PBEsol predicts that TiSi₃C₄ (P3m1) (+2.4% uniaxial strain along [1-100], other dimensions held) has a calculated band gap of 1.0 eV.
r²SCAN predicts that Hf₂ZrGa₃ (Cmmm) has a calculated band gap of 0.0 eV.
HSE06 predicts that Pt₃Cd₂ (C2/m) has a calculated band gap of 0.0 eV.
HSE06 predicts that ordered Cd₀.₅Mg₀.₅Se (P4/mmm) has a calculated band gap of 0.4 eV.